Simulation summary

GGA-PBEsol gives Ti3WCN2 (Imm2) an average volume per atom of 10.7 Å³/atom. DFT-LDA gives Au6InGe (Cmmm) a mean density of states in a window of roughly ±0.4 eV centred on E<sub>F</sub> of 0.326 states/eV per atom. PBEsol+DMFT gives CrCu3 (Pmmn) (on the lattice of CrRh3) a largest local d moment surviving at long times in the paramagnet of 4.147 μB and a largest instantaneous d-electron local moment of 4.257 μB. GGA-PBEsol predicts that Ag2 Au9 Co1 (C2/m, no. 12) has an average volume per atom of 16.5 Å³/atom.